Calculated properties

| compound | system | functional | remark | result |
|---|---|---|---|---|
| gas-phase DEA reaction CrOCl + e⁻ → CrCl⁻ + O | - | B2GP-PLYP-D3(BJ)//ωB97X-D3(BJ) | not checked against measurements; spin-contaminated; a ground state's spin is unsure | thermochemical threshold energy at 0 K 3.49 eV |
| a-InGaO (In:Ga = 1:1) | Ga atom (bonded to 5 O at 1.83 to 1.98 Å), melt-quench model no. 2, without defects | LAK on r2SCAN geometries | such values missed their lab check; a learned potential made the glass | quadrupole coupling C_Q of ⁷¹Ga 21.1 MHz |
| calcium- and germanium-codoped wurtzite GaN, with 25% and 25% of cation sites occupied, respectively | unstressed, disorder represented by a single Ga24Ca12Ge12N48 quasirandom cell | HSE | the same calculation in r2SCAN+rVV10 missed its lab check | optical permittivity perpendicular to c 5.23; optical permittivity along c 5.27 |
| decomposition of surface-bound SiF2I to SiF2* and I* on Ru/Si-terminated CsCl-type RuSi (110) | - | optB88-vdW//rev-vdW-DF2 | not checked against measurements | reaction energy (each species adsorbed separately) -0.05 eV |